Calculated properties

Crystal	Symmetry	Functional	Remark	Calculated band gap E_g [eV]
Ti2Sn3S7Se3	P3m1, trigonal	PBE0-1/3+SOC	-	1.9
TaCu2	I4/mmm, tetragonal	HSE	-	0.0
BaCaSe2	P63/mmc	PBEsol+D3(BJ)	-	1.7
KVCl3	P6_3/mmc, hexagonal	HSE	not the ground state	3.1